Q: What does HSE give for Ta_i in monoclinic HfO2 (charge 0, spin 1/2, about C1 symmetry, nucleus: Hf with 7 O at 2.07 to 2.30 Å and 1 Ta at 2.60 Å, 2.6 Å from the atom with the most spin) (remark: hardly checked against measurements for such a metal; the orbital term is left out, and may be large; the isotropic part lacks core polarization)?
A: The ¹⁷⁷Hf Fermi contact hyperfine interaction is -8.32 MHz and the axial part (A∥ − A_iso)/2 of the ¹⁷⁷Hf hyperfine tensor is 3.72 MHz.